BaGeSi (P213); PBE; calculated smallest direct band-gap energy E_g,dir: 0.14 eV
tetragonal LiTlO2 (I41/amd); HSE06; calculated smallest direct band-gap energy E_g,dir: 2.61 eV; calculated SOC-corrected band gap: 1.18 eV; density: 8.48 g cm⁻³; ΔE vs. competing phases: 48 meV/atom
cubic Rb2RhInH6 (Fm-3m); r2SCANh; calculated smallest direct band-gap energy E_g,dir: 1.54 eV; density: 4.46 g cm⁻³; ΔE vs. competing phases: 88 meV/atom
rhombohedral CsAsS2 (R3m); HSE06; calculated smallest direct band-gap energy E_g,dir: 3.22 eV
BeF2 (I4/mcm); HSE06; calculated smallest direct band-gap energy E_g,dir: 10.65 eV; density: 1.92 g cm⁻³ [experiment: BeF2 (amorphous): density 1.986 g/cm³ (298 K)]
trigonal RhTeI (P3m1); HSE06; calculated smallest direct band-gap energy E_g,dir: 1.48 eV; calculated SOC-corrected band gap: 0.94 eV
rhombohedral Ca2Mn2(CN2)N2 (R-3m); r2SCAN+rVV10; calculated smallest direct band-gap energy E_g,dir: 1.25 eV
cubic MgNiO2 (Fd-3m); r2SCAN; calculated smallest direct band-gap energy E_g,dir: 2.73 eV